* ordered In0.25Ga0.75Te [P3m1, trigonal]: PBE+D3 (remark: doubtful: the gap is so narrow that the bands may be inverted) average electron effective mass 0.32 mₑ
* ordered Mg0.375Cd0.5Hg0.125Te [Pm, monoclinic]: revPBE average electron effective mass 0.11 mₑ
* ordered Mg0.5Zn0.5Cl2 [C2/m, monoclinic], +2.4% (100) biaxial strain: DFT (LDA) average electron effective mass 0.40 mₑ
* ReCu2Cl6 [R-3, rhombohedral]: rSCAN (remark: not the ground state; doubtful) average electron effective mass 1.60 mₑ
* ordered Sc0.75Al0.25N [P-43m, cubic], uniaxial strain ε = -0.75% along [110]: DFT-r2SCAN average electron effective mass 0.49 mₑ
* YAlGa2N4 [I-4, tetragonal], uniaxial strain ε = +0.8% along [001]: DFT-r2SCAN average electron effective mass 0.26 mₑ
* SnHfO3 [R-3, rhombohedral], +3% (0001) biaxial strain: rev-vdW-DF2 average electron effective mass 0.99 mₑ
* B6N5P [Cm, monoclinic], -2% (010) biaxial strain: r²SCAN+D3(BJ)-ATM average electron effective mass 0.42 mₑ
* BaSr2Hf3O9 [P4/mmm]: DFT (LDA) average electron effective mass 0.46 mₑ
* Y3TaO7 [C222_1, orthorhombic], uniaxial strain ε = +2% along [010]: DFT-PBEsol average electron effective mass 1.09 mₑ
* As2S3, atomically thin sheet: DFT-PBE average electron effective mass 0.90 mₑ
* La3YO6 [Pm, monoclinic], -1.5% (001) biaxial strain: BLYP (remark: doubtful) average electron effective mass 1.49 mₑ
* ordered Mg0.5Cd0.5SnO3 [R3, rhombohedral]: PBE+D3(BJ) average electron effective mass 0.20 mₑ
* ordered Sn0.5Si0.5O2 [Cc, monoclinic]: DFT-PBE average electron effective mass 0.75 mₑ
* Sr2ZrTiO6 [P4/mmm], at 3 GPa: DFT-PBE average electron effective mass 0.62 mₑ
* ordered Sn0.25Ge0.25Si0.5O2 [P3, trigonal], pressure: 6 GPa: DFT-PBE average electron effective mass 0.50 mₑ